Computed values

With DFT-r2SCAN, we obtain for H-type La2Si2O7 (+0.75% strain applied along the [010] axis) a calculated smallest direct gap of 5.370 eV.

Calculations on a nanosheet of Pt3S2Te2Se2 (+2% equibiaxial in-plane strain) with PBE0@PBE yield a calculated smallest direct gap of 2.094 eV.

With HSE06+D3(BJ), we obtain for C8H10N2Se6 (P1, triclinic) a calculated smallest direct gap of 0.343 eV.

Calculations on Ca5B3O9F (Cm) (+4.5% shear strain between [100] and [010]) with DFT-HSE06 yield a calculated smallest direct gap of 6.031 eV and a median energy of the optical transitions of 12.39 eV.